Ag4Mg14InSbTe20 (I-4), (310) surface by r2SCAN+rVV10 (remark: may be polar) → surface energy per unit area 0.43 J/m^2